Calculated properties

Crystal, Space group, Theory, Result
orthorhombic YNi₄In, Cmmm, r2SCAN, nearest-neighbour spacing d(Ni–Ni) 2.44 Å; minimum Ni–In interatomic distance 2.55 Å; minimum Y–Ni interatomic distance 2.77 Å
CaSn2Br6, C2/m, r2SCAN+rVV10, minimum Ca–Br interatomic distance 2.84 Å; minimum Sn–Br interatomic distance 2.85 Å
tetragonal CeBiOSe₂, P4/nmm, r2SCAN, minimum Ce–O interatomic distance 2.38 Å; minimum Bi–Se interatomic distance 2.69 Å
Nb2VCo9, P4/mmm, r2SCAN, nearest-neighbour spacing d(Co–Co) 2.46 Å; minimum V–Co interatomic distance 2.46 Å; minimum Nb–Co interatomic distance 2.54 Å
orthorhombic MgRu₂Ge, Cmcm, r2SCAN, minimum Ru–Ge interatomic distance 2.43 Å; minimum Mg–Ru interatomic distance 2.77 Å
orthorhombic Fr₂NaGaP₂, Ibam, r2SCAN+rVV10, minimum Ga–P interatomic distance 2.46 Å; minimum Na–P interatomic distance 2.90 Å; minimum Fr–P interatomic distance 3.50 Å
monoclinic Ca₃Hf₂NbN₆, C2/m, r2SCAN, minimum Nb–N interatomic distance 2.18 Å; minimum Hf–N interatomic distance 2.23 Å; minimum Ca–N interatomic distance 2.45 Å
triclinic RbFe₂SnBr₈, P1, r2SCAN+U+rVV10, minimum Fe–Br interatomic distance 2.34 Å; minimum Sn–Br interatomic distance 2.76 Å; minimum Rb–Br interatomic distance 3.42 Å